Calculated properties

## InGa2Sb3 in Imm2, (010) surface, 20.2 Å film
GGA-PBE results
electron affinity: 4.2 eV

## TiCr2Mo3N6 in #162
MACE-MPA-0 (machine-learned potential) results
isotropic aggregate VS: 5.034 km s⁻¹
Debye temperature ΘD from the average sound velocity: 791.5 K

## NiAs-type CrSb, (10-10) facet, 10.3 Å thick film
r²SCAN+rVV10 results
remark: doubtful: it includes the strain energy of another functional's geometry
specific surface energy: 1.1 J/m2

## AlVC2 in #186, Pb dopant on an Al site, substitution level 1/8
TPSS results
remark: doubtful
net spin magnetisation per cell: 0.493 μB
maximum local spin moment: 0.076 μB

## chalcopyrite AgInSe2, neutral Ag vacancy, 32-atom cell, μi = μi(pure element)
r²SCAN results
defect formation enthalpy ΔHf: 1.0 eV

## zinc-blende BP in #216, (110) facet, 11.2 Å thick film
GGA-PBEsol results
electron affinity: 5.4 eV

## Sn2GeSi in #8, (010) facet, 5.5 Å thick film
revPBE results
remark: doubtful
electronic DOS in a window of about ±0.2 eV centered on the Fermi energy: 0.534 states/eV per atom

## M-carbon (C)
DFT-LDA results
computed energy gap: 3.5 eV
experimental value: C (phase not stated): band gap 5.47 eV (indirect)

## CaAl2CGe in #156
SCAN results
electronic DOS in a window of about ±0.4 eV centered on the Fermi energy: 0.165 states/eV per atom

## TiCoSi in Pnma, (100) surface, 12.1 Å film
r²SCAN results
remark: doubtful: it includes the strain energy of another functional's geometry
specific surface energy: 2.8 J/m2

## fluorite-type ScH2 in Fm-3m, (110) surface, 5.0 Å film
GGA-PBEsol results
specific surface energy: 1.5 J/m2

## Hf2S3Se in P3m1, Cl substituting for S (site 3 of 3), 1 in 12
r²SCAN+D3(BJ) results
unit-cell edge length a: 3.648 Å
c-axis length: 11.97 Å
doped-site bond distance d_avg, averaged over the 3 nearest neighbours: 2.656 Å
volume change per atom: -0.378 %

## MoSi4C5 in #156, neutral Si vacancy (site 4 of 4), supercell size: 40 atoms
GFN1-xTB (tight binding) results
electronic DOS in a window of about ±0.4 eV centered on the Fermi energy: 0.407 states/eV per atom

## Ge3CSi6 in Cm
GGA-PBEsol results
mean nearest-neighbour (NN) distance of germanium for a coordination number of 4: 2.335 Å
mean nearest-neighbour (NN) distance of carbon for a coordination number of 4: 2.063 Å

## OsPt4 in R-3m
r²SCAN results
electronic DOS in a window of about ±0.4 eV centered on the Fermi energy: 1.087 states/eV per atom

## TaNbO5 in #31
GGA-PBEsol results
mixing energy relative to Ta2O5 and Nb2O5 in the Pmmn structure: 1.029 meV/atom